According to rev-vdW-DF2, CuCrNI (space group R3m) (at 4 GPa) (remark: not the ground state) has a volume of 16.4 Å³/atom.
At the r2SCAN+rVV10 level, tetragonal MoW3O12 (space group P4) shows a ΔEf of -2.26 eV per atom.